At the r2SCAN level, a Zn atom (bonded to 4 O; 3.39 Å from the defect) at an O vacancy holding one H (charge +1; as H on metal; the missing O was bonded to 3 In; nearest metals In at 1.9 Å, In at 2.1 Å, In at 2.1 Å, Zn at 3.2 Å and Zn at 3.4 Å) in amorphous InGaZnO4 of low density (4.75 g/cm³) (remark: such values missed their lab check; a learned potential made the glass) shows a C_Q(⁶⁷Zn) of -5.8 MHz and an electric field gradient asymmetry parameter of 0.59.